1. trigonal Nb4Mo3Ni2 in P-3m1, -2.25% uniaxial strain along [1-100]: HSE06 cell volume per atom 15 A^3/atom
2. tetragonal Fe4Ir2GaSi in P-4m2: HSEsol calculated VBM–CBM gap 0.0 eV
3. cubic Au2CoSn in F-43m: PBEsol wavenumber of the lowest-lying optical phonon at the Brillouin zone centre (negative if imaginary) 92.73 cm^-1
4. monoclinic HI3 in P2_1/m: rev-vdW-DF2 cell volume per atom 37 A^3/atom
5. orthorhombic Mg2Zn5O7 in Imm2, Imm2 order with 43% unlike pairs: PBEsol cell volume per atom 12 A^3/atom
6. tetragonal Pb4HgO5 in I4/m: MS-PBEl (remark: doubtful: it includes the strain energy of another functional's geometry) E_f -0.6 eV per atom
7. trigonal CoPt2Cu2 in P-3m1, +2.4% uniaxial strain along [0001], other dimensions held: EAM (force field) ΔE vs. the undeformed cell 4.821 meV atom⁻¹, uniaxial stress σ (positive in tension) 4.754 GPa
8. tetragonal Ag2ZnSnS4 (silver zinc tin sulfide) in P-42m, P-42m order with 33% unlike pairs: PBEsol calculated VBM–CBM gap 0.0 eV